DFT results

We ran rev-vdW-DF2 with HSE06 band edges on As on O's site in α-Ga2O3 (space group R-3c) (with the pure elements as reservoirs) (remark: an unsure finite-size correction; not checked against measurements) and found that its defect formation enthalpy with the Fermi energy at midgap is 5.83 eV and its favored charge state for the Fermi level at the gap center is 5 e.
When As at an interstitial site in 3C-silicon carbide (atoms exchanged with reservoirs of the pure elements) is calculated with HSE06 (remark: a lower state may be missing; the guest may have taken a host atom's site; not checked against measurements), the defect formation enthalpy with the Fermi energy at midgap is 8.64 eV, the favored charge state for the Fermi level at the gap center is 2 e, the formation energy at the VBM for charge state +2 is 6.42 eV and the formation energy at the VBM for charge state +1 is 7.59 eV.
When W at an interstitial site in B20 ruthenium monosilicide (atoms exchanged with reservoirs of the pure elements) is calculated with rev-vdW-DF2 with HSE06 band edges (remark: an unsure finite-size correction; a lower state may be missing; not checked against measurements), the defect formation enthalpy with the Fermi energy at midgap is 7.17 eV and the favored charge state for the Fermi level at the gap center is 2 e.
We ran HSE06 on F on Te's site in rhombohedral Bi2Te3 (space group R-3m) (on the 3a site with 6 Bi neighbours at a mean 3.27 Å, with the pure elements as reservoirs) (remark: not checked against measurements) and found that its defect formation enthalpy with the Fermi energy at midgap is -1.96 eV, its favored charge state for the Fermi level at the gap center is 1 e, its formation energy at the VBM for charge state +1 is -2.38 eV and its formation energy at the VBM for charge state -1 is -0.95 eV.